First-principles data

Task: estimate the HSE result for Be-Sn co-doped wurtzite GaN with 25% Be and 25% Sn on the cation sites (fully relaxed, single Ga₂₄Be₁₂Sn₁₂N₄₈ SQS) (remark: this method missed its lab check).
Answer: computed band gap (counting any defect levels) 2.3 eV

Task: estimate the HSE06 on r2SCAN+rVV10 geometries result for P21/c Hf₀.₅Zr₀.₅O₂ with 12.5% of the cations replaced by Al and 12.5% by Nb (fully relaxed, single Hf₁₂Zr₁₂Al₄Nb₄O₆₄ SQS) (remark: not checked against measurements).
Answer: computed band gap (counting any defect levels) 4.4 eV

Task: estimate the DD-PBE0 on r2SCAN+rVV10 geometries result for rutile TiO2 ((001) film at -2% biaxial strain, space group P42/mnm) (remark: not checked against measurements).
Answer: computed band gap 3.0 eV

Q: What does HSE06 on r2SCAN+rVV10 geometries give for layered-hexagonal ZnO with zero layer buckling imposed (fully relaxed cell) (remark: this method missed its lab check)?
A: The computed band gap is 2.8 eV.

Q: What does HSE06 on r2SCAN+rVV10 geometries give for rutile TiO₂ with 2 Al_Ti and 1 V_O per 16-f.u. cell (lowest arrangement found, (001) film at 0% biaxial strain, space group Fmm2) (remark: not checked against measurements)?
A: The computed band gap is 3.5 eV.

Q: What does HSE06 on r2SCAN+rVV10 geometries give for scandium-doped GaN, hexagonal BN-like polymorph with planarity enforced, 33.3% cation-site doping (in-plane lattice fixed to that of wurtzite (0001) at -3% biaxial strain, one Ga₃₂Sc₁₆N₄₈ special quasirandom structure) (remark: this method missed its lab check)?
A: The computed band gap (counting any defect levels) is 2.8 eV.

Task: estimate the HSE06 on r2SCAN+rVV10 geometries result for a rutile-based superlattice of TiO₂ and SnO₂ layered parallel to the (100) plane (2/2 periodicity in cation planes, stress-free cell of Pc symmetry) (remark: not checked against measurements).
Answer: computed band gap 3.8 eV

Task: estimate the HSE06 on r2SCAN+rVV10 geometries result for vacancy-compensated Sr-doped Pca2₁ HfO₂, Sr on 3.12% of cation sites and vacancies on 1.56% of O sites ((111) epitaxial film, -3% biaxial strain, alloy modeled by one Hf₃₁SrO₆₃ SQS) (remark: not checked against measurements).
Answer: computed band gap (counting any defect levels) 5.3 eV

Q: What does HSE06 on r2SCAN+rVV10 geometries give for a 5-layer stack of WS2 in AbA BcB CbC AcA CaC stacking (sites lettered from the bottom, anions in capitals) (remark: not checked against measurements)?
A: The computed band gap is 1.7 eV.

Q: What does GGA-PBEsol give for antipolar orthorhombic (Pbca) ZrO2 with Ba on 3.12% of the cation sites and compensating vacancies on 1.56% of the O sites (clamped to the polar phase's (111) plane at +3% biaxial strain, in its own lowest orientation, one quasi-random Zr31BaO63 cell) (remark: not checked against measurements)?
A: The computed band gap (counting any defect levels) is 3.6 eV.

Task: estimate the HSE06 on r2SCAN+rVV10 geometries result for the rutile phase of TiO₂ (C2/c film, (111) orientation, epitaxially clamped to MoO₂) (remark: not checked against measurements).
Answer: computed band gap 3.6 eV

Q: What does HSE06 on r2SCAN+rVV10 geometries give for wurtzite-structure AlN with 27.1% of its cation sites occupied by Sc (stress-free, single Al₃₅Sc₁₃N₄₈ special quasirandom structure, lowest-barrier path found without constraints for polarization reversal in 48 formula units)?
A: The computed band gap (at the transition state) is 4.1 eV.

Task: estimate the HSE06 on r2SCAN+rVV10 geometries result for Hf₀.₅Zr₀.₅O₂ in the tetragonal P42/nmc structure with Gd replacing 6.25% of the cations, charge-balanced by vacancies on 1.56% of the O sites (lattice-matched to the polar phase's (111) plane under +2% biaxial strain, own minimum-energy orientation, cation disorder from a single Hf₁₅Zr₁₅Gd₂O₆₃ SQS) (remark: not checked against measurements; the tetragonal cell is distorted, and is tetragonal only on average; 4f levels left out).
Answer: computed band gap (counting any defect levels) 5.5 eV

Q: What does DD-PBE0 on r2SCAN+rVV10 geometries give for rutile TiO2 with 1 Al for Ti and 1 Sb for Ti in 8 formula units (lowest arrangement found, stress-free, space group Imm2) (remark: not checked against measurements)?
A: The computed band gap is 3.3 eV.

Q: What does GGA-PBEsol give for non-polar orthorhombic (Pbcn) HfO2 with uncompensated vacancies on 3.12% of the O sites (Hf₃₂O₆₂ supercell, zero stress) (remark: not checked against measurements)?
A: The computed band gap (counting any defect levels) is 1.1 eV.

Task: estimate the HSE06 on r2SCAN+rVV10 geometries result for vacancy-compensated Dy-doped Pca2₁ HfO₂, Dy on 6.25% of cation sites and vacancies on 1.56% of O sites (stress-free, single Hf₃₀Dy₂O₆₃ special quasirandom structure, lowest-barrier path found without constraints for polarization reversal in 32 formula units) (remark: 4f levels left out).
Answer: computed band gap (at the transition state) 5.0 eV